DFT results

Compound; Space group; Case; Method; Remark; Result
Pb3CdS4; P4/mmm; P4/mmm order; r2SCAN; -; volume 25.3 Å³/atom
rhombohedral Pd2Se3; #166; -; vdW-DF-C09; -; calculated bandgap 0.00 eV
tetragonal ordered La2Zn0.5Cd0.5As4; #121; -; PET-OMat-S (machine-learned potential); -; volume 24.9 Å³/atom
trigonal CrV6Ge; #143; -; PET-OMat-S (machine-learned potential); -; volume 13.3 Å³/atom
orthorhombic NiScO3; #62; magnetic ordering: ferromagnetic; HSE06; -; net magnetic moment μ 0.20 μB/atom
triclinic Pt4Cr; #2; -; MACE-MPA-0 (machine-learned potential); -; K_0 228 GPa
TiSnTaS6; P3m1; -1% uniaxial strain along [11-20]; r2SCAN+D3(BJ); -; "lattice constant a 3.479 angstrom; unit-cell parameter c 17.60 angstrom; mass density 4.892 g/cm^3; mean NN distance 2.475 angstrom; shortest Ti–X distance (X in the first shell) 2.428 angstrom; longest Ti bond length in the first coordination shell 2.442 angstrom"
tetragonal WSrO4; -; -3% axial strain in the [110] direction; PET-OMat-S (machine-learned potential); -; volume 15.1 Å³/atom
orthorhombic Al4NiPtAgRh; #47; -; PBEsol; -; Debye temperature (elastic) 327.4 K
cubic ordered Ba0.5Ca0.5Ta0.5Nb0.5O3; #216; -; HISS+SOC; -; density of states within about 0.2 eV of the Fermi energy 0.234 states/eV per atom
tetragonal ordered Sr0.5Ca0.5CrO4; #119; -; CAM-B3LYP+SOC; -; volume 14.6 Å³/atom
rhombohedral BiInCs2I6; #146; -; PBEsol; -; hole conductivity effective mass (directional harmonic mean) 0.049 m_0
rhombohedral BiTaNa2Se6; #148; -; LDA; doubtful; density of states within about 0.2 eV of the Fermi energy 0.571 states/eV per atom
tetragonal Ni9Co2As; #123; -; r2SCAN; -; "density of states within about 0.4 eV of the Fermi energy 0.963 states/eV per atom; spin polarization near E_F -65.81 %; max. atomic spin moment m_s 2.050 Bohr magnetons"
triclinic C17H13F3O5S; #2; 2 GPa; HSE06+D3(BJ); doubtful; electron effective mass 3.60 m_0
rhombohedral Zn2SbTi3O8; #166; +1% equibiaxial strain in (10-10); r2SCAN; -; calculated bandgap 0.00 eV
hexagonal MoP; #194; +1% equibiaxial strain in (0001); PET-OMat-S (machine-learned potential); -; "E_strain 2.177 meV per atom; mean in-plane stress σ_∥ (positive = tensile) 2.386 GPa"
A15 RuCr3; #223; -; r2SCAN; -; ΔE_f 0.29 eV atom⁻¹
cubic AlIrZrBe; #215; -; LDA; doubtful: it includes the strain energy of another functional's geometry; ΔE_f -0.47 eV atom⁻¹
tetragonal Ni2PdLu3; #123; -2% equibiaxial strain in (100); r2SCAN+rVV10; -; volume 17.7 Å³/atom
triclinic CdCu2GeSe2Te2; #1; P1 ordering, 67% unlike pairs; PBEsol; -; volume 25.3 Å³/atom
TaWNbC3; P3m1; -; mBEEF; -; density of states within about 0.2 eV of the Fermi energy 0.384 states/eV per atom
trigonal HgCdBeSe3; #156; +0.5% equibiaxial strain in (0001); HSE06; -; "lattice constant a 4.130 angstrom; unit-cell parameter c 10.23 angstrom; mass density 6.140 g/cm^3; mean NN distance 2.445 angstrom; shortest Se–X distance (X in the first shell) 2.183 angstrom; longest Se bond length in the first coordination shell 2.637 angstrom"
tetragonal InAg2CuBa; #107; -; optB88-vdW; -; calculated bandgap 0.00 eV